Simulation summary

Crystal & Space group & System & Method & Result \\
\hline
La$_{2}$RhPd & #123 & - & hybrid DFT (HSE06) & near-Fermi-level density of states (DOS, window half-width ≈ 0.2 eV) 0.533 states/eV per atom \\
Cs$_{2}$SrPb$_{2}$Se$_{4}$ & #12 & (001)-plane biaxial strain: -1.5%, cell clamped out of plane & DFT (LDA) & ΔE vs. the undeformed cell 3.142 meV per atom; mean biaxial stress (tension positive) -1.046 GPa \\
Ti$_{4}$GeC$_{2}$S & #187 & in the unit cell of Hf$_{4}$GeC$_{2}$S & DFT (r2SCAN) & near-Fermi-level density of states (DOS, window half-width ≈ 0.2 eV) 0.499 states/eV per atom \\
Sc2AsPO6 & R3m & - & r2SCAN+D3(BJ)-ATM & average volume per atom 14.2 Å^3/atom \\